CH3CH2O on Ir(111) in the presence of preadsorbed Cp (1.9 × 10¹⁴ cm⁻²), 1.61 nm² cell by rev-vdW-DF2 (remark: the layer has a lower arrangement that the search missed) -> shortest bond from adsorbate O to surface Ir 2.02 Å, longest C-H bond length within the adsorbate 1.12 Å, C-C bond length within the adsorbate 1.52 Å, C-O bond length within the adsorbate 1.40 Å